Ni2Pt4CoFe (space group Pmmm), SL with (m, n) = (1, 1) by AM05 → net magnetization 0.91 μ_B/atom